Relaxed structures from a DFT study of La on Hf's site next to Y on Hf's site in HfO2 (P21/c)

They can include metastable forms, forms that only their symmetry keeps from distorting, and reference structures, such as a clean host or a free molecule. Many lattices were held, and may come from another functional. Learned potentials proposed many of the starting structures, and made any amorphous part.

A supercell with the defect (46 Hf, 1 La, 96 O and 1 Y atoms, charge -1, net moment 1 μB), relaxed in HSE06:
144
Lattice="-4.2489 10.3633 -5.2169 4.2489 10.3633 5.2169 11.0918 -5.1816 -5.2374" pbc="T T T"
La 7.854 5.284 -8.984
O 6.11 6.564 -7.878
O 6.539 3.713 -7.692
O 6.673 9.041 -7.737
O 8.473 0.854 -7.037
O 3.355 6.02 -7.034
O 8.45 11.235 -7.041
Hf 5.083 4.957 -6.762
O 8.529 6.052 -6.837
Hf 5.087 10.135 -6.767
Hf 7.296 2.345 -6.309
Hf 7.284 7.549 -6.293
Hf 2.217 7.558 -6.329
O 9.037 3.44 -6.076
O 3.947 8.605 -6.055
O -1.303 8.711 -6.075
O 9.009 -1.72 -6.045
O 3.911 3.446 -6.029
O 9.016 8.647 -6.025
O 10.809 -3.869 -5.448
O 0.732 6.336 -5.389
O 10.759 11.569 -5.367
O 5.737 1.245 -5.339
O 10.84 1.265 -5.326
O 5.729 6.419 -5.31
O 10.887 6.478 -5.28
O 0.606 11.64 -5.329
O 5.705 11.604 -5.342
O 1.186 9.145 -5.197
O 6.226 3.92 -5.11
O 6.215 9.106 -5.119
O 8.034 1.729 -4.409
O 2.929 6.924 -4.408
O 8.007 6.957 -4.358
O 2.916 12.092 -4.425
O 7.99 12.082 -4.425
O -2.148 12.293 -4.449
Hf 9.783 -2.397 -4.16
Y -0.412 7.826 -4.2
Hf 9.709 13.122 -4.175
Hf 4.644 13.158 -4.156
Hf 4.666 2.799 -4.15
Hf 9.753 2.801 -4.146
Hf 4.643 7.99 -4.141
Hf 9.747 8.001 -4.133
Hf -0.427 13.223 -4.147
Hf 6.874 0.198 -3.699
Hf 11.976 0.211 -3.702
Hf 1.807 5.364 -3.691
Hf 6.867 5.4 -3.704
Hf 11.988 5.417 -3.682
Hf 1.721 10.598 -3.711
Hf 6.847 10.567 -3.699
Hf 11.955 10.567 -3.719
Hf 6.876 15.756 -3.712
O 8.602 4.343 -3.458
O 8.602 -0.873 -3.438
O 3.525 4.327 -3.437
O 3.461 9.508 -3.435
O 8.583 9.513 -3.427
O 3.49 14.684 -3.444
O 8.588 14.681 -3.446
O -1.114 9.684 -3.336
O 5.311 16.88 -2.752
O 5.313 1.33 -2.73
O 10.396 1.336 -2.738
O 5.317 6.53 -2.723
O 10.398 6.516 -2.722
O 10.392 11.635 -2.744
O 5.296 11.696 -2.736
O 0.232 11.794 -2.67
O 0.28 6.429 -2.633
O 5.791 -1.35 -2.541
O 0.684 3.833 -2.51
O 5.81 3.838 -2.512
O 10.871 3.843 -2.51
O 5.771 9.029 -2.513
O 10.884 9.009 -2.514
O 5.793 14.195 -2.514
O 0.695 14.269 -2.487
O 0.72 9.104 -2.423
O 7.604 0.838 -1.81
O 2.499 0.88 -1.807
O 7.589 6.018 -1.786
O 2.569 6.067 -1.811
O 12.708 6.057 -1.826
O 2.508 11.248 -1.812
O 7.598 11.214 -1.808
O 2.524 16.412 -1.792
Hf 4.246 15.308 -1.557
Hf 4.219 -0.23 -1.533
Hf -0.893 4.961 -1.525
Hf 4.27 4.98 -1.534
Hf 9.323 4.968 -1.539
Hf 9.326 10.147 -1.545
Hf 4.202 10.157 -1.546
Hf -0.918 15.324 -1.526
Hf -0.854 10.21 -1.357
Hf 1.356 2.407 -1.1
Hf 6.44 2.363 -1.099
Hf 11.514 2.375 -1.106
Hf 1.347 7.504 -1.055
Hf 6.441 7.563 -1.091
Hf 11.546 7.563 -1.09
Hf 6.443 12.733 -1.086
Hf 1.347 12.773 -1.081
Hf 1.28 17.917 -1.115
O 3.097 3.497 -0.86
O 8.17 3.426 -0.844
O 13.162 3.489 -0.83
O 8.166 8.62 -0.834
O 3.031 8.652 -0.81
O 3.075 13.818 -0.82
O 9.984 6.434 -0.129
O 4.882 6.451 -0.108
O 4.881 11.609 -0.13
O 0.09 19.337 -0.048
O 10.438 3.926 0.101
O 0.232 3.953 0.099
O 5.397 3.951 0.1
O 5.354 9.109 0.085
O 10.466 9.108 0.087
O 5.377 14.247 0.114
O 0.246 14.277 0.117
O 0.237 9.116 0.159
O 2.071 6.901 0.797
O 7.177 6.927 0.807
O 12.289 6.909 0.791
O 2.09 12.086 0.806
O 7.188 12.089 0.8
O 1.876 17.333 0.813
Hf 3.799 8.001 1.067
Hf 8.905 7.988 1.066
Hf 3.804 13.166 1.081
Hf 6.02 5.413 1.535
Hf 6.009 10.579 1.515
O 2.64 4.374 1.786
O 2.593 9.485 1.801
O 7.744 9.511 1.776
O 2.634 14.707 1.781
O 4.443 6.539 2.489
O 4.448 11.69 2.458
O 4.914 9.043 2.662
Hf 3.331 10.14 3.667
